DFT results

Formula  Space group  Functional  Result
CuAlSeS  Cc, no. 9  r²SCAN  ΔHf -0.86 eV per atom
InGaN2  I-42d, no. 122  r²SCAN+rVV10  magnetic moment 0.00 μB per atom